DFT results

| compound | system | method | remark | shortest Zn-O bond distance [angstrom] | largest bond length d(Zn–O) [angstrom] | interatomic distance of the Zn-Cl bond (substrate to adsorbate) [angstrom] |
|---|---|---|---|---|---|---|
| unfunctionalized (10-10) face of ZnO in the wurtzite structure | surface Zn atom (bonded to 2 O, and to Cl of the adsorbate; 0.1 Å above the adsorbate-free surface's top heavy atom) beside the adsorbed product of the step TiCl3* → TiCl2* + Cl* (earlier: TiCl4 dissociates at its bond to Cl), surface coverage 0.75 nm⁻² | r2SCAN+rVV10 | the product may have lower forms | 1.90 | 1.95 | 2.20 |